Computed values

compound & symmetry & functional & result \\
\hline
CaY$_2$As$_2$ (calcium yttrium arsenide) & P4/mbm & r²SCAN & electrons per atom (filled shells, Y 4d) 2.1; electrons per atom (filled shells, As 4s) 1.6; band centre from the Fermi level (filled shells, As 4s) -11.05 eV; electrons per atom (filled shells, As 4p) 4.1; band centre from the Fermi level (filled shells, As 4p) -3.03 eV \\
Zr$_5$In intermetallic & P$\bar{6}$2m & r²SCAN & width of hyperbolic range 0.00 eV; mean interband ε2 from 800 to 2500 nm 52 \\